First-principles data

At the PBEsol on HSE06 geometries level, Ga on P's site in zinc-blende InP (F-43m) (charge +3, spin 1/2, about Cs symmetry, nucleus: In with 4 P at 2.53 to 2.63 Å, 3.66 Å from the atom with the most spin, mean of 2 alike) (remark: this charge is never the stable one; the isotropic part lacks core polarization) shows an isotropic part of the ¹¹⁵In hyperfine interaction of 23.2 MHz and an axial hyperfine parameter b for indium-115 (with A∥ = a + 2b) of 1.36 MHz. According to HSE06, a C atom occupying an O lattice site in cubic In2O3 (charge +3, spin 1/2, about C1 symmetry, nucleus: In with 5 O at 2.11 to 2.18 Å, 3.32 Å from the atom with the most spin) (remark: this charge is never the stable one; the isotropic part lacks core polarization) has an isotropic part of the ¹¹⁵In hyperfine interaction of 925 MHz and an axial hyperfine parameter b for indium-115 (with A∥ = a + 2b) of 35.8 MHz. At the DD-PBE0 on HSE06 geometries level, an O-site vacancy next to antisite Zn on the Ga sublattice in InGaZnO4 (P2/m) (Ga and Zn ordered in rows, charge 0, spin 1/2, on the O site with 2 Ga and 2 Zn at a mean 1.99 Å, about Cs symmetry, nucleus: In with 6 O at 2.15 to 2.21 Å, 3.57 Å from the atom with the most spin, mean of 2 alike) (remark: this charge is never the stable one; the isotropic part lacks core polarization) shows an isotropic part of the ¹¹⁵In hyperfine interaction of 58.5 MHz and an axial hyperfine parameter b for indium-115 (with A∥ = a + 2b) of 1.02 MHz.